| crystal | space group | system | method | remark | result |
|---|---|---|---|---|---|
| WMoSi2C4 | P3m1, #156 | 2 + 2 superlattice | MACE-MPA-0 (machine-learned potential) | - | formation energy 0.1 eV per atom |
| Zn2AsBr | - | freestanding sheet | r2SCAN+rVV10 | doubtful | electron affinity 4.0 eV |